| crystal | space group | system | method | remark | result |
|---|---|---|---|---|---|
| As2S3 | Pnma | Ge substituting for As (5-fold site), 6.25% Ge | r2SCAN+D3(BJ) | - | total spin magnetic moment of the cell 1 μB; largest local spin magnetic moment μ$_{spin}$ 0.186 μB |
| rhombohedral BiFeO$_3$ | - | Re replacing Fe, 1 in 8 | GGA-PBEsol | doubtful: the moment doesn't fit the electron count, so bands are partly filled on this k-mesh | total spin magnetic moment of the cell 2.275 μB; largest local spin magnetic moment μ$_{spin}$ 3.484 μB |
| trigonal barium hafnium titanium oxide Ba$_3$HfTi$_2$O$_9$ | P-3m1 | neutral vacant Ba site (site 2 of 2), 30-atom cell | GGA-PBEsol | - | total spin magnetic moment of the cell 1.957 μB; largest local spin magnetic moment μ$_{spin}$ 0.173 μB |
| orthorhombic MgSiN$_2$ | Pna2$_1$ | Au replacing Si, 25% Au | GGA-PBEsol | doubtful: the cells may differ in a second way, such as a distortion that only some of them made, so their differences needn't come from the stated change | total spin magnetic moment of the cell 0.276 μB; largest local spin magnetic moment μ$_{spin}$ 0.059 μB |
| Ca3RuO6 | R-3 | S substituting for O (site 2 of 2), 1 in 24 | GGA-PBEsol | - | total spin magnetic moment of the cell 8 μB; largest local spin magnetic moment μ$_{spin}$ 1.226 μB |
| bridgmanite (MgSiO3) | Pnma | Fe substituting for Mg, 1 in 8 | r2SCAN+rVV10 | - | total spin magnetic moment of the cell 4 μB; largest local spin magnetic moment μ$_{spin}$ 3.504 μB |
| rhombohedral In$_2$O$_3$ | - | Li replacing In, 3.57% Li | GGA-PBEsol | - | total spin magnetic moment of the cell 2 μB; largest local spin magnetic moment μ$_{spin}$ 0.163 μB |
| Zn4SSeTe2 | Pmm2 | neutral Te-on-Zn antisite (next to 2 Se and 2 Te), 32-atom cell | LDA | - | total spin magnetic moment of the cell 0.001 μB; largest local spin magnetic moment μ$_{spin}$ 0.000 μB |
| Si2N2O | Cmc21 | H substituting for O, 1 in 12 | r²SCAN | - | total spin magnetic moment of the cell 1 μB; largest local spin magnetic moment μ$_{spin}$ 0.115 μB |
| monoclinic AcCN$_2$F | P2$_1$/m | neutral vacant F site, 40-atom cell | GGA-PBEsol | - | total spin magnetic moment of the cell 1 μB; largest local spin magnetic moment μ$_{spin}$ 0.049 μB |
| wolframite-type ScTaO$_4$ | P2/c | Br replacing O (next to 2 Sc and 1 Ta), 1 in 16 | r²SCAN | - | total spin magnetic moment of the cell 1 μB |
| delafossite AgInO$_2$ | - | Rh replacing Ag, 1 in 7 | PBEsol+SOC | - | total spin magnetic moment of the cell 1.988 μB; largest local spin magnetic moment μ$_{spin}$ 1.388 μB; largest absolute orbital contribution to an atom's magnetic moment 0.295 μB |
| orthorhombic rubidium manganese selenide Rb$_2$MnSe$_2$ | Ibam | K replacing Rb, 1 in 12 | BEEF-vdW | not the ground state | total spin magnetic moment of the cell 30 μB; largest local spin magnetic moment μ$_{spin}$ 4.284 μB |
| tetragonal FeIr$_7$ intermetallic | I4/mmm | Pt replacing Fe, 1 in 4 | HSEsol | doubtful | total spin magnetic moment of the cell 5.168 μB |
| trigonal zinc sulfide ZnS | P3m1 | Ru replacing Zn (site 5 of 8), 1 in 24 | GGA-PBEsol | - | total spin magnetic moment of the cell 2 μB; largest local spin magnetic moment μ$_{spin}$ 1.085 μB |
| hexagonal potassium sulfide KS | P-62m | P replacing S (site 1 of 2), 1 in 18 | rSCAN | - | total spin magnetic moment of the cell 1 μB; largest local spin magnetic moment μ$_{spin}$ 0.241 μB |
| Pd5HgAs | P4/mmm | Co substituting for Pd (12-fold site), 1 in 20 | r²SCAN | - | total spin magnetic moment of the cell 2.017 μB; largest local spin magnetic moment μ$_{spin}$ 2.071 μB |
| monoclinic indium aluminum nitride InAlN$_2$ | Pm | Si replacing N (site 3 of 8), 1 in 16 | LDA | doubtful: the moment doesn't fit the electron count, so bands are partly filled on this k-mesh | total spin magnetic moment of the cell 0.793 μB; largest local spin magnetic moment μ$_{spin}$ 0.327 μB |
| orthorhombic Rb$_4$Zn$_2$PbSn intermetallic | Amm2 | neutral vacant Rb site (site 1 of 2), 32-atom cell | HSE | doubtful | total spin magnetic moment of the cell 1 μB |
| antiperovskite Na$_3$TeH | - | Sb replacing Te, 1 in 8 | LDA | - | total spin magnetic moment of the cell 1 μB; largest local spin magnetic moment μ$_{spin}$ 0.767 μB |
| Mo2V2S5Se3 | P1 | In substituting for Mo (next to 3 S and 3 Se), 1 in 4 | r2SCAN+D3(BJ) | doubtful | total spin magnetic moment of the cell 2.195 μB |
| orthorhombic Ga$_2$AlP$_2$As | Pmm2 | neutral vacant Ga site (site 4 of 4), 24-atom cell | rMS-RPBEl | doubtful: the moment doesn't fit the electron count, so bands are partly filled on this k-mesh | total spin magnetic moment of the cell 1.242 μB; largest local spin magnetic moment μ$_{spin}$ 0.152 μB |
| orthorhombic BaYAgSSe$_2$ | Cmcm | Sb replacing Se, 1 in 12 | GGA-PBEsol | doubtful | total spin magnetic moment of the cell 0.251 μB; largest local spin magnetic moment μ$_{spin}$ 0.064 μB |
| trigonal lithium strontium copper fluoride LiSrCuF$_6$ | P312 | Cl replacing F, 1 in 18 | GGA-PBEsol | - | total spin magnetic moment of the cell 6 μB; largest local spin magnetic moment μ$_{spin}$ 1.128 μB |
| SbTe | P-3m1 | Mn substituting for Sb (site 1 of 3), 1 in 18 | r2SCAN+rVV10 | doubtful: the moment doesn't fit the electron count, so bands are partly filled on this k-mesh | total spin magnetic moment of the cell 4.275 μB; largest local spin magnetic moment μ$_{spin}$ 4.470 μB |
| tetragonal potassium niobium oxide KNbO$_3$ | P4mm | Co replacing Nb, 25% Co | EV93 | - | total spin magnetic moment of the cell 1.998 μB; largest local spin magnetic moment μ$_{spin}$ 1.113 μB |
| MgP2H10O10 | P-1 | Te substituting for P, 1 in 4 | optB88-vdW | - | total spin magnetic moment of the cell 1 μB; largest local spin magnetic moment μ$_{spin}$ 0.184 μB |
| monoclinic ZrPt$_2$S$_2$Se$_4$ | Cm | Sb replacing S (next to 1 Pt and 2 Zr), 12.5% Sb | rVV10 | doubtful: the cell isn't fully relaxed | total spin magnetic moment of the cell 0.723 μB; largest local spin magnetic moment μ$_{spin}$ 0.139 μB |
| baddeleyite (ZrO$_2$) | - | Au replacing Zr, 1 in 8 | r²SCAN | - | total spin magnetic moment of the cell 1 μB; largest local spin magnetic moment μ$_{spin}$ 0.353 μB |
| rhombohedral rubidium chloride RbCl | R3m | Sr replacing Rb (site 1 of 2), 1 in 14 | r2SCAN+D4 | doubtful | total spin magnetic moment of the cell 0.000 μB; largest local spin magnetic moment μ$_{spin}$ 0.000 μB |
| trigonal Hf$_4$SnS$_3$Se$_7$ | P3m1 | In replacing Hf (site 2 of 4), 1 in 12 | rVV10 | doubtful | total spin magnetic moment of the cell 0.222 μB; largest local spin magnetic moment μ$_{spin}$ 0.048 μB |
| fcc Ir | Fm-3m | Co substituting for Ir, 6.25% Co | GGA-PBEsol | doubtful | total spin magnetic moment of the cell 1.676 μB; largest local spin magnetic moment μ$_{spin}$ 1.436 μB |